Ti in Fm-3m, (001) surface, 14.2 Å film / revPBE / density of electronic states g(E) within roughly 0.2 eV on either side of the Fermi level: 2.018 states/eV per atom
trigonal ordered W$_{0.5}$Mo$_{0.5}$SSe in P3m1, neutral W antisite on the Mo site (W$_\text{Mo}$), 24-atom cell / PBE+D3(BJ) / mean outward relaxation of the nearest neighbours around the defect: 0.002 angstrom / maximum host-atom displacement Δr$_{max}$: 0.005 angstrom
HP3-silicon(IV) sulfide(110) surface, 10.0 Å film / HSE06@PBE / conduction band minimum below the vacuum level: 3.9 eV
monoclinic Mg$_{2}$SnBr$_{6}$ in C2/m / PBEsol+D3 / computed minimum direct band gap: 2.787 eV
tungstenite (tungsten(IV) sulfide) in P6$_{3}$/mmc, As substituting for S (As$_\text{S}$), under +3% of biaxial strain in the (0001) plane, 1 in 16 / PBE+D3(BJ) / substitutional energy: 2.0 eV
orthorhombic CsRbPdBr$_{5}$Cl in Imm2 / hybrid DFT (HSE06) (remark: doubtful: it includes the strain energy of another functional's geometry) / energy of mixing ΔE$_{mix}$ (reference states: CsRbPdCl$_{6}$ and CsRbPdBr$_{6}$, both in space group F$\bar{4}$3m): 1.574 meV/atom
orthorhombic GaAlNP in Pmm2 / DFT (PBE) (remark: doubtful) / density of electronic states g(E) within roughly 0.4 eV on either side of the Fermi level: 0.052 states/eV per atom
TaVN in P4/nmm / DFT (PBE) / E$_{f}$: -0.8 eV atom⁻¹
tetragonal ordered AgIn$_{0.5}$Ga$_{0.5}$Se$_{2}$ in I$\bar{4}$ / DFT (PBE) / mean atomic volume: 27 Å^3/atom
tetragonal aluminium orthophosphate in I$\bar{4}$ / r2SCAN0 / computed electronic band gap: 8.7 eV [experimental value: AlPO4 (phase not stated): optical gap = 8.1 eV]
orthorhombic Cu$_{3}$TaSe$_{2}$S$_{2}$ in Cmm2 / DFT (r2SCAN) / crystal density: 5.667 g cm⁻³ / average nearest-neighbour interatomic distance: 2.351 angstrom / unit-cell edge length a: 7.772 angstrom / unit-cell edge length b: 8.024 angstrom / c-axis length: 5.579 angstrom / S–neighbour distance averaged over the 4 closest atoms: 2.329 angstrom
monoclinic carborundum in Cm, neutral Si monovacancy (V$_\text{Si}$) (site 5 of 5), 30-atom cell / DFT (r2SCAN) (remark: doubtful) / density of electronic states g(E) within roughly 0.4 eV on either side of the Fermi level: 0.068 states/eV per atom
rhombohedral ordered Ge$_{1.5}$Si$_{1.5}$N$_{4}$ in R$\bar{3}$m / DFT (PBEsol) / m$_{h}$* (harmonic average over directions): 0.818 m₀
titanium monosilicide, (010) slab, about 8 Å thick / SCAN / density of electronic states g(E) within roughly 0.2 eV on either side of the Fermi level: 0.745 states/eV per atom
trigonal MgAl$_{2}$ in P$\bar{3}$m1, neutral Mg monovacancy (V$_\text{Mg}$), 24-atom cell / DFT (r2SCAN) / density of electronic states g(E) within roughly 0.4 eV on either side of the Fermi level: 0.405 states/eV per atom
trigonal InAlNSb in P3m1, neutral N monovacancy (V$_\text{N}$), 36-atom cell / DFT (PBEsol) / density of electronic states g(E) within roughly 0.4 eV on either side of the Fermi level: 0.237 states/eV per atom
rhombohedral PbGeCSi(11$\bar{2}$0) surface in R3m, 7.7 Å film / DFT (PBE) / work function Φ: 4.2 eV
trigonal ordered Cd$_{0.5}$Zn$_{0.5}$Se(11$\bar{2}$0) surface in P3m1, 4.2 Å film / DFT (PBEsol) / conduction band minimum below the vacuum level: 3.7 eV
HgZnSeTe in R3m, (11-20) surface, 6.6 Å film / hybrid DFT (HSE06) / computed minimum direct band gap: 1.862 eV
trigonal ordered WSe$_{0.25}$Te$_{1.75}$ in P3m1, Fe substituting for W (Fe$_\text{W}$) (site 2 of 4), 1 in 12 / optB88-vdW (remark: doubtful: it includes the strain energy of another functional's geometry) / substitutional energy: 1.5 eV
monoclinic YSc$_{2}$In$_{2}$N$_{5}$ in C2/m / DFT (PBEsol) / isotropic aggregate V$_{S}$: 4.116 km/s / Debye temperature from elastic constants: 588.9 K
Zn2SSe in P3m1 / r2SCAN+rVV10 / computed largest spacing between adjacent energy levels near the Fermi level: 2.029 eV / computed energy gap between occupied and unoccupied states: 2.029 eV
trigonal ordered ZnSe$_{0.5}$Te$_{0.5}$ in P3m1 / GLLB-SC / CBM effective mass: 0.13 m₀
Ti4CN in I-4m2, (100) surface, 4.2 Å film / DFT (PBEsol) / density of electronic states g(E) within roughly 0.2 eV on either side of the Fermi level: 0.804 states/eV per atom